Calculated properties

* aqueous ligand exchange [CoCl(H2O)5]²⁺ + Cl⁻ → [CoCl2(H2O)4]⁺ + H2O: ωB97M-V/SMD//B3LYP-D4 with 12 explicit outer waters plus a DLPNO-CCSD(T) correction found without them (remark: the same calculation in ωB97M-V/SMD missed its lab check; the method's mean absolute error on like measurements is 2.3 log units; a large T1 diagnostic) lg K for complex formation at 25 °C 0.1
* the aqueous equilibrium [Fe(H2O)6]²⁺ + C2H6O7P2²⁻ ⇌ [Fe(C2H6O7P2)(H2O)4] + 2 H2O, ligand, in any protonation state: 1-hydroxyethane-1,1-diphosphonate: LC-ωPBE-D3(BJ)/SMD//B3LYP-D4 with no outer waters (remark: the same calculation in ωB97M-V/SMD missed its lab check; the method's mean absolute error on like measurements is 8.8 log units) lg K for complex formation at 25 °C 15.0
* reaction [Sn(H2O)5]²⁺ + C2H4NO2⁻ ⇌ [Sn(C2H4NO2)(H2O)2]⁺ + 3 H2O in aqueous solution, ligand, in any protonation state: glycinate: ωB97M-V/C-PCM//B3LYP-D4 with no outer waters (remark: the same calculation in ωB97M-V/SMD missed its lab check) lg K for complex formation at 25 °C 22.9
* reaction of [Pd(NH3)2(H2O)2]²⁺ with NH3 in water to give [Pd(NH3)3(H2O)]²⁺ and H2O: LC-ωPBE-D3(BJ)/SMD//B3LYP-D4 with no outer waters (remark: the same calculation in ωB97M-V/SMD missed its lab check; the method's mean absolute error on like measurements is 8.8 log units) lg K for complex formation at 25 °C 12.4
* displacement of 2 H2O from [Sn(H2O)5]²⁺(aq) by C2H7NO(aq) to form [Sn(C2H8NO)(OH)(H2O)2]²⁺(aq), ligand, in any protonation state: ethanolamine: PBE0-D3(BJ)/SMD//B3LYP-D4 with 12 explicit outer waters (remark: the same calculation in ωB97M-V/SMD missed its lab check; the method's mean absolute error on like measurements is 2.2 log units) lg K for complex formation at 25 °C 5.9
* aqueous equilibrium [Zn(H2O)6]²⁺ + P2O7⁴⁻ ⇌ [Zn(P2O7)(H2O)4]²⁻ + 2 H2O, ligand, in any protonation state: pyrophosphate: LC-ωPBE-D3(BJ)/SMD//B3LYP-D4 with no outer waters (remark: the same calculation in ωB97M-V/SMD missed its lab check; the method's mean absolute error on like measurements is 8.8 log units) lg K for complex formation at 25 °C 28.2
* the aqueous equilibrium [Bi(H2O2)(OH)(H2O)4]²⁺ + HO2⁻ ⇌ [Bi(HO2)2(H2O)4]⁺ + H2O, ligand, in any protonation state: peroxide: ωB97M-V/SMD//B3LYP-D4 with 12 explicit outer waters (remark: this method missed its lab check; the method's mean absolute error on like measurements is 1.8 log units) lg K for complex formation at 25 °C 6.9, Δ_rG⦵(25 °C) -39.6 kJ mol⁻¹
* the aqueous equilibrium [Cu(H2O)4]⁺ + NO2⁻ ⇌ [Cu(NO2)(H2O)3] + H2O, ligand, in any protonation state: nitrite: DLPNO-CCSD(T)/CBS//B3LYP-D4 plus ωB97M-V/SMD solvation with no outer waters (remark: the same calculation in ωB97M-V/SMD missed its lab check; the method's mean absolute error on like measurements is 9.5 log units) lg K for complex formation at 25 °C 6.2
* aqueous equilibrium [Al(H2O)6]³⁺ + P2O7⁴⁻ ⇌ [Al(HP2O7)(OH)(H2O)3]⁻ + 2 H2O, ligand, in any protonation state: pyrophosphate: ωB97M-V/SMD//B3LYP-D4 with no outer waters (remark: this method missed its lab check; the method's mean absolute error on like measurements is 8.1 log units) lg K for complex formation at 25 °C 46.2, Δ_rG⦵(25 °C) -263.5 kJ mol⁻¹
* displacement of H2O from [VF4(H2O)2]⁻ by F⁻ to form [VF5(H2O)]²⁻ in water: ωB97M-V/SMD//B3LYP-D4 with 12 explicit outer waters (remark: this method missed its lab check; the method's mean absolute error on like measurements is 1.8 log units) lg K for complex formation at 25 °C 1.3, Δ_rG⦵(25 °C) -7.7 kJ mol⁻¹
* [RuF2(H2O)4]⁺ + F⁻ ⇌ [RuF3(H2O)3] + H2O in water: ωB97M-V/C-PCM//B3LYP-D4 with no outer waters (remark: the same calculation in ωB97M-V/SMD missed its lab check) lg K for complex formation at 25 °C 16.3
* reaction [Co(H2O)6]²⁺ + C3H6NO2⁻ ⇌ [Co(C3H6NO2)(H2O)4]⁺ + 2 H2O in aqueous solution, ligand, in any protonation state: L-alaninate: ωB97M-V/C-PCM//B3LYP-D4 with no outer waters (remark: the same calculation in ωB97M-V/SMD missed its lab check) lg K for complex formation at 25 °C 17.4